transition-state theory on r²SCAN+rVV10 predicts that Mo(CO)6 adsorbed on TiN(111):F (one F in each N site of the next layer to grow) (0.93 nm² cell, gas at 10 Pa) (remark: not checked against measurements) has a log10 θeq of the intact molecule at 250 °C, neglecting reactions of -9.5. transition-state theory on optB88-vdW//r²SCAN+rVV10 gives bis(ethylcyclopentadienyl)ruthenium adsorbed on a full inhibitor layer of 1,3-diisopropylimidazol-2-ylidene (bound by IiPr + H* → C9H17N2*; 0.7 per nm²) on methylated amorphous SiO2 as a model for SiOCH, with 2.8 Si–CH3 nm⁻² and 1.4 OH nm⁻² (1.45 nm² cell, gas at 10 Pa) (remark: not checked against measurements; one patch of a glass that a learned potential made; the slab may have a lower form; with estimated vibrations) a log10 θeq of the intact molecule at 250 °C, neglecting reactions of -4.9. transition-state theory on rev-vdW-DF2//r²SCAN+rVV10 predicts that bis(cyclopentadienyl)ruthenium adsorbed on a full inhibitor layer of acetic acid (bound by AcOH + NH2* → C2H3O2* + NH3; 4.3 per nm²) on a-Si3N4 slab terminated by NH2 (4.3 nm⁻²) and NH (4.3 nm⁻²) (1.16 nm² cell, gas at 10 Pa) (remark: not checked against measurements; one patch of a glass that a learned potential made; the slab has a lower form; with estimated vibrations) has a log10 θeq of the intact molecule at 250 °C, neglecting reactions of -6.7. transition-state theory on r²SCAN+rVV10 gives HfCl4 adsorbed on a full inhibitor layer of acetylacetone (enol) (bound by Hacac → C5H7O2* + H*; 2.6 per nm²), less one molecule per cell, on bare (001) face of TiSi2 in the C54 structure (Strukturbericht notation) (1.57 nm² cell, gas at 10 Pa) (remark: not checked against measurements; the slab has a lower form; with estimated vibrations) a log10 θeq of the intact molecule at 250 °C, neglecting reactions of 0.0. transition-state theory on HSE06-D3(BJ)//r²SCAN+rVV10 gives MoO2Cl2 adsorbed on a full inhibitor layer of acetic acid (bound by AcOH + OH* → C2H3O2* + H2O; 4.5 per nm²) on hydroxylated m-ZrO2(-111) with 4.5 bridging OH/nm² (1.33 nm² cell, gas at 10 Pa) (remark: not checked against measurements; with estimated vibrations) a log10 θeq of the intact molecule at 400 °C, neglecting reactions of -0.3. transition-state theory on optB88-vdW//r²SCAN+rVV10 gives MoO2Cl2 adsorbed on a full inhibitor layer of acetic acid (bound by AcOH → C2H3O2* + ½ H2; 7.4 per nm²) on bare W(110) slab (1.48 nm² cell, gas at 10 Pa) (remark: not checked against measurements; the adsorbed precursor is ionized, so this holds only at about one per cell; with estimated vibrations) a log10 θeq of the intact molecule at 400 °C, neglecting reactions of -6.8. transition-state theory on HSE06-D3(BJ)//r²SCAN+rVV10 predicts that MoCl5 adsorbed on a full inhibitor layer of 3-hexyne (bound by hexyne + H* → C6H11*; 2.7 per nm²), less one molecule per cell, on a-TiO2 with an OH site density of 4.1 sites/nm² (1.46 nm² cell, gas at 10 Pa) (remark: not checked against measurements; one patch of a glass that a learned potential made; with estimated vibrations) has a log10 θeq of the intact molecule at 400 °C, neglecting reactions of -2.2. transition-state theory on rev-vdW-DF2//r²SCAN+rVV10 gives tetrakis(tert-butoxo)hafnium adsorbed on a full inhibitor layer of ethanol (bound by EtOH + OH* → C2H5O* + H2O; 5.9 per nm²) on a-HfO2 with an OH site density of 6.7 sites/nm² (1.19 nm² cell, gas at 10 Pa) (remark: not checked against measurements; crowded by its periodic images; one patch of a glass that a learned potential made; with estimated vibrations) a log10 θeq of the intact molecule at 250 °C, neglecting reactions of -9.0. transition-state theory on rev-vdW-DF2//r²SCAN+rVV10 gives HfCl4 adsorbed on Si0.5Ge0.5(100)-(2×1), with one H on each dimer atom (1.22 nm² cell, gas at 10 Pa) (remark: not checked against measurements; one random arrangement of the alloy) a log10 θeq of the intact molecule at 250 °C, neglecting reactions of -8.9. transition-state theory on rev-vdW-DF2//r²SCAN+rVV10 gives MoF6 adsorbed on bare TiC(100) surface (1.21 nm² cell, gas at 10 Pa) (remark: not checked against measurements) a log10 θeq of the intact molecule at 250 °C, neglecting reactions of 0.0. transition-state theory on HSE06-D3(BJ)//r²SCAN+rVV10 gives acetylacetone (enol) adsorbed on amorphous WO3 with an OH density of 4.1 nm⁻², as a model of native W oxide (1.46 nm² cell, gas at 10 Pa) (remark: not checked against measurements; one patch of a glass that a learned potential made) a log10 θeq of the intact molecule at 250 °C, neglecting reactions of -5.4. transition-state theory on HSE06-D3(BJ)//r²SCAN+rVV10 gives MoO2Cl2 adsorbed on a full inhibitor layer of aniline (bound by aniline → aniline*; 0.9 per nm²) on a-Al2O3 surface covered with fluorine at 7.2 atoms/nm² (1.11 nm² cell, gas at 10 Pa) (remark: not checked against measurements; one patch of a glass that a learned potential made; the slab has a lower form; with estimated vibrations) a log10 θeq of the intact molecule at 400 °C, neglecting reactions of -5.4. transition-state theory on optB88-vdW//r²SCAN+rVV10 gives dicarbonyl(methylcyclopentadienyl)(nitrosyl)molybdenum adsorbed on a full inhibitor layer of (dimethylamino)trimethylsilane (bound by SiMe3(NMe2) → SiC5H14N* + ½ H2; 2.0 per nm²), less one molecule per cell, on bare Mo(110) (1.54 nm² cell, gas at 10 Pa) (remark: not checked against measurements; the adsorbed molecule has taken so much charge that it has all but reacted; with estimated vibrations) a log10 θeq of the intact molecule at 250 °C, neglecting reactions of 0.0. transition-state theory on optB88-vdW//r²SCAN+rVV10 gives aniline adsorbed on bare Cu(100) slab (1.01 nm² cell, gas at 10 Pa) (remark: not checked against measurements) a log10 θeq of the intact molecule at 250 °C, neglecting reactions of -5.1. transition-state theory on rev-vdW-DF2//r²SCAN+rVV10 predicts that bis(2,4-dimethylpentadienyl)ruthenium adsorbed on a full inhibitor layer of acetic acid (bound by AcOH → C2H3O2* + ½ H2; 7.6 per nm²), less one molecule per cell, on bare Ru(0001) slab (1.57 nm² cell, gas at 10 Pa) (remark: not checked against measurements; with estimated vibrations) has a log10 θeq of the intact molecule at 250 °C, neglecting reactions of -11.2. transition-state theory on optB88-vdW//r²SCAN+rVV10 gives bis(ethylcyclopentadienyl)ruthenium adsorbed on a full inhibitor layer of (dimethylamino)trimethylsilane (bound by SiMe3(NMe2) + H* → SiC3H9* + C2H7N; 3.9 per nm²) on a-Ta2O5 with an OH site density of 4.7 sites/nm² (1.27 nm² cell, gas at 10 Pa) (remark: not checked against measurements; crowded by its periodic images; one patch of a glass that a learned potential made; the slab has a lower form; with estimated vibrations) a log10 θeq of the intact molecule at 250 °C, neglecting reactions of -4.6.